r2SCAN on r2SCAN+rVV10 geometries gives an unsupported 6-cation-layer (010) slab cleaved from ferroelectric o-ZrO₂ (Pca21) (polar axis: c, supercell: 2×1 (54 Å²), surfaces: bare, defects per supercell: 2 Al_Zr + 1 V_O, dopant position: second cation layer) (remark: not checked against measurements) an E_sol (α-Al2O3 and m-ZrO₂ references) of 0.525 eV per Al and a change in E_vac(dopant side) − E_vac(far side) due to doping of -0.44 eV.
LDA on r2SCAN+rVV10 geometries predicts that a free-standing (001) film of 6 cation layers cut from antipolar orthorhombic (Pbca) HfO2 (indexed on a 10.0 × 5.2 × 5.0 Å cell, bare, doped with 2 Al for Hf and 1 O vacancy per 52 Å² cell, dopants in the outermost cation layer) (remark: not checked against measurements) has an E_sol (α-Al2O3 and m-HfO₂ references) of 0.031 eV per Al and a change in E_vac(dopant side) − E_vac(far side) due to doping of -0.82 eV.